Compound  Space group  Method  Result
RbLiRe2O8  C2/m  DFT (r2SCAN)  E_above_hull 48 meV per atom; cohesive energy 5.32 eV atom⁻¹; mass density 4.71 g/cm³; formation enthalpy with spin-orbit coupling -1.965 eV atom⁻¹
Sb3AsSe6  P21/m  r2SCAN+rVV10  electron effective mass 0.29 m_e
monoclinic Y6CuS5  C2/m  DFT (r2SCAN)  avg. Bader vol. (Y) 15.5 Å³; avg. Bader vol. (Cu) 29.4 Å³; avg. Bader vol. (S) 27.2 Å³
triclinic Pd4Te3Br4  P-1  r2SCAN+rVV10  calculated direct band gap 0.88 eV; calculated band gap with SOC 0.73 eV
tetragonal Ba2CuIrO6  I4/m  DFT (r2SCAN)  total magnetic moment per atom 0.00 μB/atom
ScMgPd4Ga2  R-3m  DFT (r2SCAN)  ΔEf -0.79 eV atom⁻¹
hexagonal Ba2Au7Zn12  P-6  DFT (r2SCAN)  mean Bader effective charge QB of Ba 1.28 e; mean Bader effective charge QB of Au -0.97 e; mean Bader effective charge QB of Zn 0.35 e
orthorhombic C8H3F2NO  P2_12_12_1  r2SCAN+rVV10  effective hole mass parallel to a 4.2 m_e; effective hole mass parallel to b 17 m_e
triclinic C20H24N4O8  P-1  r2SCAN+rVV10  avg. Bader vol. (C) 8.9 Å³; avg. Bader vol. (H) 4.8 Å³; avg. Bader vol. (O) 17.9 Å³; avg. Bader vol. (N) 14.2 Å³
monoclinic KYTi2O6  C2/c  r2SCAN shifted to the HSE06 gap  refractive index at 589 nm at 31° to the c axis 1.86; refractive index for 589 nm light polarised at an angle of 47° to the a-axis 1.90; index of refraction for b-polarized light (589 nm) 1.93
β-diselenium dibromide  -  r2SCAN+rVV10  electron effective mass 0.98 m_e
HfNi5As  P4/mmm  DFT (r2SCAN)  ρ × λ (worst axis) 27.8 ×10⁻¹⁶ Ω m²
Tl9GdTe6  I4/m  r2SCAN+rVV10  G 16.0 GPa; Young modulus 40.8 GPa; Poisson's ratio ν 0.28; mass density 8.83 g/cm³; B 30.3 GPa; universal elastic anisotropy (AU) 0.07
triclinic C26H20N2S6  P-1  r2SCAN+rVV10 shifted to the HSE06 gap  refractive index at 589 nm at 29° to the c axis 1.73; refractive index at 589 nm in a direction 28° from the b axis 1.50; refractive index for 589 nm light polarised at an angle of 24° to the a-axis 2.44
Sr5Cu2O8  I4/mmm  DFT (r2SCAN)  total magnetic moment per atom 0.00 μB/atom
tetragonal Y2MoC2  P4_2/mnm  DFT (r2SCAN)  ΔEf -0.43 eV atom⁻¹